Calculated properties

r2SCAN+rVV10 predicts that gamma'-MoC (P63/mmc) has a crystallographic density D_x of 8.62 g cm⁻³, a formation energy with respect to competing phases of 233 meV atom⁻¹, an E_coh of 6.81 eV per atom and a D(E_F) of 0.66 per eV per atom. In the lab, MoC (hexagonal) shows a density of 9.06 g/cm³.